Computed values

According to HSE06 hybrid DFT, K4PtAu2 in R-3m has a computed band-gap energy of 1.44 eV.

According to GGA-PBE, Zr3B4Cl2 in P-3m1 has a magnetization M of 0.00 μB/atom.